Calculated properties

Calculations on VB (Cmcm) (lattice parameters set to TiB values) with r²SCAN-L yield a computed bandgap energy of 0.00 eV. Experimentally, unstrained VB (Cmcm) has a band gap of 0 eV (metallic, no gap). With HSE06, we obtain for the indium gallium aluminum antimonide In3GaAlSb5 (#44) a computed bandgap energy of 0.64 eV.